First-principles data

Crystal, Space group, Case, Functional, Cell volume per atom [Å3/atom]
ordered In0.2Ga0.8As0.8Sb0.2, No. 44, -, r²SCAN, 25.0
CuSn2GaO4, No. 12, +1% uniaxial strain along [001], r²SCAN, 14.1
YBr3, No. 12, -, LDA, 32.1
MoSn2Se6, No. 12, -, rVV10, 25.4